| compound | system | method | remark | result |
|---|---|---|---|---|
| reaction Ru(PhEt)* → Ru(cyclo[C(CH2CH2)CHCHCHCHCH])* + H* on Ru(10-15) | PhEt: ethylbenzene | harmonic transition-state theory on r2SCAN+rVV10//rev-vdW-DF2 | the same calculation in rev-vdW-DF2 missed its lab check on barriers | log10 kf(200 °C) in s⁻¹ 8.8; log10 kf(300 °C) in s⁻¹ 9.4; log10 kf(400 °C) in s⁻¹ 9.9; lg(k_rev/s⁻¹) at 300 °C, site-normalised, unit coverages 5.7 |
| reaction Al(CH3CH(CH2)CH3)3I* → Al(CH3CH(CH2)CH3)2I* + CH3CH(CH2)CH3* on Al-terminated θ-CuAl2(001) | - | harmonic transition-state theory on r2SCAN+rVV10//rev-vdW-DF2 | the same calculation in rev-vdW-DF2 missed its lab check on barriers; only an estimate, as no saddle converged | log10 kf(200 °C) in s⁻¹ 8.7; log10 kf(300 °C) in s⁻¹ 9.4; log10 kf(400 °C) in s⁻¹ 10.0; lg(k_rev/s⁻¹) at 300 °C, site-normalised, unit coverages 4.4 |
| the reaction Al(CH3)2* → Al(CH3)* + CH3* on Cu(111) | - | harmonic transition-state theory on optB88-vdW//rev-vdW-DF2 | the same calculation in rev-vdW-DF2 missed its lab check on barriers | log10 kf(200 °C) in s⁻¹ 5.2; log10 kf(300 °C) in s⁻¹ 6.3; log10 kf(400 °C) in s⁻¹ 7.1; lg(k_rev/s⁻¹) at 300 °C, site-normalised, unit coverages 10.5 |
| the reaction NH2* + O* → NH* + OH* on Al/Ni-terminated NiAl(110) | - | harmonic transition-state theory on RPBE//rev-vdW-DF2 | a lower minimum lies just before the saddle | log10 of the forward rate constant in s⁻¹ at 200 °C, per site at unit coverages 1.9; log10 of the forward rate constant in s⁻¹ at 300 °C, per site at unit coverages 3.9; log10 of the forward rate constant in s⁻¹ at 400 °C, per site at unit coverages 5.2 |
| the reaction MoO(PhEt)* → Mo(PhEt)* + O* on Mo(110) | PhEt: ethylbenzene | harmonic transition-state theory on r2SCAN+rVV10//rev-vdW-DF2 | the same calculation in rev-vdW-DF2 missed its lab check on barriers; the saddle has no imaginary mode on a rigid slab | log10 kf(200 °C) in s⁻¹ 3.9; log10 kf(300 °C) in s⁻¹ 5.5; log10 kf(400 °C) in s⁻¹ 6.6; lg(k_rev/s⁻¹) at 300 °C, site-normalised, unit coverages 4.0 |
| the reaction CHCCHC* → 2 CHC* on Ir(211) | - | harmonic transition-state theory on optB88-vdW//rev-vdW-DF2 | the same calculation in rev-vdW-DF2 missed its lab check on barriers | log10 kf(200 °C) in s⁻¹ -0.6; log10 kf(300 °C) in s⁻¹ 1.9; log10 kf(400 °C) in s⁻¹ 3.7; lg(k_rev/s⁻¹) at 300 °C, site-normalised, unit coverages -6.6 |
| H₂* + I* → HI* + H* on the silicon-terminated (112) surface of tetragonal MoSi₂ | - | harmonic transition-state theory on r2SCAN+rVV10//rev-vdW-DF2 | the same calculation in rev-vdW-DF2 missed its lab check on barriers | log10 of the forward rate constant in s⁻¹ at 200 °C, per site at unit coverages 1.3; log10 of the forward rate constant in s⁻¹ at 300 °C, per site at unit coverages 2.7; log10 of the forward rate constant in s⁻¹ at 400 °C, per site at unit coverages 3.6; lg(k_rev/s⁻¹) at 300 °C, site-normalised, unit coverages 12.0 |
| reaction Ti(N(CH3)2)2NCl* → Ti(N(CH3)2)2Cl* + N* on N/Ti-terminated TiN(100) | - | harmonic transition-state theory on r2SCAN+rVV10//rev-vdW-DF2 | the same calculation in rev-vdW-DF2 missed its lab check on barriers | log10 kf(200 °C) in s⁻¹ -20.4; log10 kf(300 °C) in s⁻¹ -14.5; log10 kf(400 °C) in s⁻¹ -10.3; lg(k_rev/s⁻¹) at 300 °C, site-normalised, unit coverages 11.0 |
| formation of Rh(1,5-COD)* and cyclo[CCHCHCHCH]* from Rh(cyclo[CCHCHCHCH])(1,5-COD)* on Rh(211) | cod: 1,5-cyclooctadiene | harmonic transition-state theory on r2SCAN+rVV10//rev-vdW-DF2 | the same calculation in rev-vdW-DF2 missed its lab check on barriers; no saddle, and the path may rise further; the slab's lower magnetic state isn't used | log10 kf(200 °C) in s⁻¹ 7.4; log10 kf(300 °C) in s⁻¹ 8.4; log10 kf(400 °C) in s⁻¹ 9.1; lg(k_rev/s⁻¹) at 300 °C, site-normalised, unit coverages 2.9 |
| the reaction HfNCl2* → HfCl2* + N* on Hf/N-terminated HfN(100) | - | harmonic transition-state theory on r2SCAN+rVV10//rev-vdW-DF2 | the same calculation in rev-vdW-DF2 missed its lab check on barriers; the program warned about an electronic state | log10 kf(200 °C) in s⁻¹ -19.8; log10 kf(300 °C) in s⁻¹ -14.1; log10 kf(400 °C) in s⁻¹ -10.1; lg(k_rev/s⁻¹) at 300 °C, site-normalised, unit coverages 6.0 |
| the reaction SiCl3F* → SiCl3* + F* on Si-terminated MnP-type RhSi(011) (axes b < a < c) | - | harmonic transition-state theory on RPBE//rev-vdW-DF2 | further bonds break past the saddle; the reactant is unbound in this method, so this means little | log10 kf(200 °C) in s⁻¹ -1.2; log10 kf(300 °C) in s⁻¹ 1.2; log10 kf(400 °C) in s⁻¹ 2.8 |
| the reaction NH3* → NH2* + H* on Al-terminated RuAl(100) | - | harmonic transition-state theory on rev-vdW-DF2 | this method missed its lab check on barriers | log10 kf(200 °C) in s⁻¹ 3.6; log10 kf(300 °C) in s⁻¹ 5.1; log10 kf(400 °C) in s⁻¹ 6.2; lg(k_rev/s⁻¹) at 300 °C, site-normalised, unit coverages 1.7; log10 of the reactive sticking coefficient at 300 °C -2.8 |
| reaction C2H4* → 2 CH2* on N-terminated ε-TaN(10-11) | - | harmonic transition-state theory on r2SCAN+rVV10//rev-vdW-DF2 | the same calculation in rev-vdW-DF2 missed its lab check on barriers | log10 kf(200 °C) in s⁻¹ -4.0; log10 kf(300 °C) in s⁻¹ -1.1; log10 kf(400 °C) in s⁻¹ 1.0; lg(k_rev/s⁻¹) at 300 °C, site-normalised, unit coverages -4.4; log10 of the reactive sticking coefficient at 300 °C 0.0 |
| bond-breaking step that turns adsorbed CNH into adsorbed CN plus hydrogen adatom on Al/Rh-terminated RhAl(110) | - | harmonic transition-state theory on RPBE//rev-vdW-DF2 | - | log10 kf(200 °C) in s⁻¹ 2.2; log10 kf(300 °C) in s⁻¹ 4.0; log10 kf(400 °C) in s⁻¹ 5.3; lg(k_rev/s⁻¹) at 300 °C, site-normalised, unit coverages 5.1 |
| CH₃CHCH₂* -> CH₃CHCH* + H* on PtSi(011) with Si termination, in the b < a < c setting | - | harmonic transition-state theory on rev-vdW-DF2 | this method missed its lab check on barriers | log10 kf(200 °C) in s⁻¹ -2.8; log10 kf(300 °C) in s⁻¹ 0.0; log10 kf(400 °C) in s⁻¹ 1.9; lg(k_rev/s⁻¹) at 300 °C, site-normalised, unit coverages 0.0; log10 of the reactive sticking coefficient at 300 °C -3.3 |
| reaction CNH* → NH* + C* on Si-terminated TiSi(210) (axes b < c < a) | - | harmonic transition-state theory on RPBE//rev-vdW-DF2 | - | log10 kf(200 °C) in s⁻¹ -0.1; log10 kf(300 °C) in s⁻¹ 2.2; log10 kf(400 °C) in s⁻¹ 3.9 |
| splitting of chemisorbed SiH₃ into adsorbed SiH₂ and a hydrogen adatom on Si-terminated TaSi₂(101̄2) | - | harmonic transition-state theory on rev-vdW-DF2 | this method missed its lab check on barriers | log10 kf(200 °C) in s⁻¹ 11.9; log10 kf(300 °C) in s⁻¹ 12.1; log10 kf(400 °C) in s⁻¹ 12.2; lg(k_rev/s⁻¹) at 300 °C, site-normalised, unit coverages 9.0 |
| CH₃NCH* fragmentation step giving CH₃N* + CH* on an Al₃Sc(111) slab with an Al/Sc mixed termination | - | harmonic transition-state theory on rev-vdW-DF2 | this method missed its lab check on barriers | log10 kf(200 °C) in s⁻¹ 5.3; log10 kf(300 °C) in s⁻¹ 6.7; log10 kf(400 °C) in s⁻¹ 7.7; lg(k_rev/s⁻¹) at 300 °C, site-normalised, unit coverages 0.7 |
| the reaction SiH2I* → SiHI* + H* on Ni-terminated δ-Ni2Si(100) (axes b < a < c) | - | harmonic transition-state theory on RPBE//rev-vdW-DF2 | a pose with a barely broken bond is lower | log10 kf(200 °C) in s⁻¹ 8.5; log10 kf(300 °C) in s⁻¹ 9.4; log10 kf(400 °C) in s⁻¹ 10.0 |
| splitting of chemisorbed CH₃C(CH₂)NCCH₂ into adsorbed CH₃C(CH)NCCH₂ and a hydrogen adatom on Si-terminated CoSi₂(111) | - | harmonic transition-state theory on r2SCAN+rVV10//rev-vdW-DF2 | the same calculation in rev-vdW-DF2 missed its lab check on barriers | log10 kf(200 °C) in s⁻¹ 10.5; log10 kf(300 °C) in s⁻¹ 10.9; log10 kf(400 °C) in s⁻¹ 11.1; lg(k_rev/s⁻¹) at 300 °C, site-normalised, unit coverages 7.7; log10 of the reactive sticking coefficient at 300 °C 0.0 |
| formation of SiClN(C(CH₃)(NCH(CH₃)₂))(CH(CH₃)₂)* and Cl* from SiCl₂N(C(CH₃)(NCH(CH₃)₂))(CH(CH₃)₂)* on the CoSi(100) surface terminated by Co and Si atoms | - | harmonic transition-state theory on rev-vdW-DF2 | this method missed its lab check on barriers | log10 kf(200 °C) in s⁻¹ 7.7; log10 kf(300 °C) in s⁻¹ 8.6; log10 kf(400 °C) in s⁻¹ 9.2; lg(k_rev/s⁻¹) at 300 °C, site-normalised, unit coverages 8.7 |
| reaction Ru(Me-amd)* + H* → Ru* + HMe-amd* on Ru/Si-terminated CsCl-type RuSi(110) | HMe-amd: N,N'-dimethylacetamidine, Me-amd: N,N'-dimethylacetamidinate | harmonic transition-state theory on RPBE//rev-vdW-DF2 | only an estimate, as no saddle converged | log10 of the forward rate constant in s⁻¹ at 200 °C, per site at unit coverages -4.6; log10 of the forward rate constant in s⁻¹ at 300 °C, per site at unit coverages -1.8; log10 of the forward rate constant in s⁻¹ at 400 °C, per site at unit coverages 0.1; lg(k_rev/s⁻¹) at 300 °C, site-normalised, unit coverages 4.3 |
| H₂* → 2 H* on Ni/Si-terminated NiSi(111) | - | harmonic transition-state theory on r2SCAN+rVV10//rev-vdW-DF2 | the same calculation in rev-vdW-DF2 missed its lab check on barriers | log10 kf(200 °C) in s⁻¹ 8.8; log10 kf(300 °C) in s⁻¹ 8.9; log10 kf(400 °C) in s⁻¹ 8.9; lg(k_rev/s⁻¹) at 300 °C, site-normalised, unit coverages 0.4; log10 of the reactive sticking coefficient at 300 °C -2.1 |
| the reaction Mo(NH3)Br* → Mo(NH2)Br* + H* on Mo/N-terminated β-Mo2N(001) | - | harmonic transition-state theory on rev-vdW-DF2 | this method missed its lab check on barriers | log10 kf(200 °C) in s⁻¹ 5.5; log10 kf(300 °C) in s⁻¹ 6.6; log10 kf(400 °C) in s⁻¹ 7.3 |